First-principles data

Task: estimate the r2SCAN+rVV10 result for NaScSe2O6 (P-3, no. 147).
Answer: magnetization M 0.00 μ_B/atom

Task: estimate the r²SCAN result for NpInBa2S6 (P2_1/c, no. 14).
Answer: magnetization M 0.20 μ_B/atom

Task: estimate the GGA-PBEsol result for W3NbC3 (Pm-3m, no. 221).
Answer: magnetization M 0.00 μ_B/atom

Q: What does r²SCAN give for TcTaSi (Pnma, no. 62)?
A: The magnetization M is 0.00 μ_B/atom.